Calculated properties

Li4BaBi2 (space group R-3m) / HSEsol / heat of formation -0.82 eV atom⁻¹
BaF6Th (space group C2) / r2SCAN meta-GGA / heat of formation -4.39 eV atom⁻¹
K4S8SbSc3 (space group C2/m) / r²SCAN+rVV10 / heat of formation -1.74 eV atom⁻¹
Pb2P2Se6 (space group P21/c) / HSE06+D3 / heat of formation -0.40 eV atom⁻¹
Cr2MnSe4 (space group C2/m) / r2SCAN meta-GGA / heat of formation -0.87 eV atom⁻¹
cubic ZnIn2S4 (space group Fd-3m) / r2SCAN meta-GGA / heat of formation -0.83 eV atom⁻¹
LuCuB5O10 (space group Ibam) / r2SCAN meta-GGA / heat of formation -2.58 eV atom⁻¹
AlNaP2 (space group I-4m2) / r²SCANh / heat of formation -0.36 eV atom⁻¹